First-principles data

Formula & Space group & Method & N(E) within ~0.4 eV of EF [states/eV per atom] \\
\hline
PPt5Sc & P4/mmm, tetragonal & r2SCAN-L & 0.237 \\
AgMg4SrZn2 & R-3m, rhombohedral & HISS & 0.338 \\